* *CH₄ → *CH₃ + *H on Ru(0001) predosed with iodine to 5.9 atoms nm⁻², in-plane cell area 1.02 nm²: optB88-vdW//rev-vdW-DF2 (remark: the same calculation in rev-vdW-DF2 missed its lab check on clean surfaces' barriers) activation barrier from the adsorbed reactant 0.89 eV, reverse activation barrier from the separately adsorbed products 0.53 eV, energy of the transition state relative to the gas-phase reactant 0.60 eV, energy of the transition state less that on the clean surface, both relative to the gas 0.01 eV
* corundum (alumina), defect pair of C incorporated on the O sublattice and a H interstitial (C(O)–Hᵢ), defect charge +1, C1 point symmetry: RPBE at r2SCAN's lattice bond length C-H (at the defect) 1.085 Å
* zinc- and titanium-codoped wurtzite GaN, with 25% and 25% of cation sites occupied, respectively, zero external stress, random alloy modelled by one Ga₂₄Zn₁₂Ti₁₂N₄₈ SQS: r2SCAN+rVV10 (remark: this method missed its lab check) optical permittivity perpendicular to c 6.50, optical permittivity along c 6.70
* the gas-phase reaction AlH2(CH3O) → AlH3 + HCHO: r2SCAN+rVV10//PBE0-D3(BJ) (remark: the same calculation in ωB97M-V missed its lab check) reaction enthalpy at 298 K 235.1 kJ/mol
* amorphous In-Zn oxide (In:Zn = 1:3), In atom (bonded to 6 O; 3.85 Å from the defect) at interstitial H (charge +1; as a hydroxyl; nearest metals Zn at 2.4 Å, Zn at 2.4 Å, Zn at 2.4 Å, In at 2.5 Å and In at 2.7 Å): r2SCAN (remark: such values missed their lab check, which had only other elements; a learned potential made the glass) quadrupole coupling C_Q of ¹¹⁵In -141 MHz, field-gradient asymmetry η 0.08
* amorphous SiO₂ with 4.1 OH groups/nm², C atom (in C4H12N, which has no bond to the surface; bonded to 3 H and C; one of 3 alike) of reacted tBuNH2 (turned into C4H12N (with H from the slab, with no bond to the surface)), adsorption density 0.69 nm⁻²: PBEsol ΔSCF on r2SCAN+rVV10 geometries (remark: not checked against measurements; one small patch, and a learned potential made the glass; the surface is metastable, as it has a lower form; other products may be lower) core-level C 1s binding-energy shift (relative to C bonded to 3 H and C in gaseous tBuNH2) 0.34 eV
* copper (Fm-3m), Si at a substitutional site (SiCu): RPBE + defect scattering theory residual resistivity in the dilute limit 3.47 μΩ cm per at.%
* monoclinic (P21/c) HfO2 with Se on 6.25% of the anion sites, stress-free, Hf32O60Se4 cell: r2SCAN+rVV10 (remark: not checked against measurements) theoretical band gap (counting any defect levels) 3.42 eV
* the gas-phase dissociation Zn(NHMe)2⁺ → Zn(NHMe) + NHMe⁺ (rearranged): ωB97M-V//ωB97X-D3(BJ) (remark: not checked against measurements) dissociation energy at 0 K 1.28 eV
* bare (110)-oriented molybdenum surface, C atom (in C8H10O2Ru; bonded to 3 C and Ru; one of 2 alike) of reacted tricarbonyl(2,3-dimethylbutadiene)ruthenium (split into C8H10O2Ru (on Mo) and CO (on Mo)), adsorption density 0.89 nm⁻²: RPBE ΔSCF on r2SCAN+rVV10 geometries (remark: its lab check passed, but had no case like this; other products may be lower; a charge-transfer final state, so the main line may lie higher) core-level C 1s binding energy (from the Fermi level, calibrated to one measured line) 284.73 eV
* pair of neutral Mo and La atoms in vacuum, most stable electronic state found within the spin-unrestricted approach: scalar-relativistic r2SCAN expectation value of S² (1.4 Å apart) 0.75, expectation value of S² (1.5 Å apart) 0.75, expectation value of S² (1.6 Å apart) 0.75, expectation value of S² (1.8 Å apart) 0.76, expectation value of S² (2 Å apart) 3.80, expectation value of S² (2.2 Å apart) 3.92
* a free-standing (101) film of 8 cation layers cut from polar orthorhombic (Pca21) ZrO2, polar axis c, with 3 NH3 taken up on each face per 37 Å² cell: r2SCAN+rVV10 (remark: not checked against measurements; it may have no barrier to the lower form; sensitive to the arrangement of H; only metastable; the k-mesh can miss a band edge) ionisation energy (polarization's positive face) 3.34 eV, ionisation energy (polarization's negative face) 5.21 eV, electron affinity (polarization's positive face) 0.70 eV, electron affinity (polarization's negative face) 2.57 eV, theoretical band gap (counting any surface states) 2.65 eV